{"compound": "SiGeO4", "space_group": "I41/a", "method": "HSE06+D3(BJ)", "ΔE_f [eV/atom]": -2.14}